Computed values

Compound	Case	Functional	Greatest distance of the primary recoil atom from its original site for an initial kinetic energy of 32.6 eV [angstrom]	Greatest distance of the primary recoil atom from its original site for an initial kinetic energy of 35.7 eV [angstrom]
silicon nitride	recoil event initiated on the silicon sublattice, structure: β-Si$_{3}$N$_{4}$, coordination: 4 N, cell: 182 atoms, temperature: 0 K, knock-on direction: [0.23 0.03 -0.26 1], angle from direction to a bonded neighbor: 60°, impact parameter: 1.2 Å to N 3.4 Å ahead	r2SCAN molecular dynamics	3.28	4.00
hafnium dioxide	recoil event initiated on the oxygen sublattice, monoclinic baddeleyite structure, axes a < b < c, β = 99°, bonded to 3 Hf, 192-atom cell at 0 K, kicked along [-1 -0.35 0.36], 68° from pointing at a bonded neighbour, on a line that passes 0.8 Å from the Hf atom 3.5 Å ahead	r2SCAN molecular dynamics	2.98	4.21